## La4P2S3 (P-6m2)
PBE results
a-axis length: 8.625 Å
unit cell dimension c: 4.076 Å
theoretical density: 4.514 g/cc
⟨d$_{NN}$⟩: 2.873 Å

## cubic ZnNi$_2$O$_4$ (Fd$\bar{3}$m)
PBE results
a-axis length: 8.281 Å
theoretical density: 5.772 g/cc
⟨d$_{NN}$⟩: 1.968 Å
shortest O nearest-neighbour distance: 1.964 Å
distance from O to its farthest first-shell neighbor: 1.988 Å